At the DFT-PBEsol level, TaB (space group Cmcm) shows a phonon-limited resistivity along the most conductive direction at room temperature of 7.49 μΩ·cm, a resistivity anisotropy ρ<sub>max</sub>/ρ<sub>min</sub> of 1.48, a phonon-limited electrical resistivity at 77 K from the Ziman formula of 0.85 μΩ·cm, a phonon-limited temperature coefficient of resistivity α (300 K) of 0.44 % per K, a Drude relaxation time at room temperature of 21.8 fs and a PBEsol plasma energy of 5.12 eV.
At the DFT-r2SCAN level, CaZn (space group Pm-3m) shows a formation energy per atom of -0.23 eV per atom.